Simulation summary

With HSE06 hybrid DFT, we obtain for AlInGa4P4As2 (Cm, #8) ((100) biaxial strain, ε∥ = +2%, ε⊥ = 0) a theoretical Eg of 1.8 eV.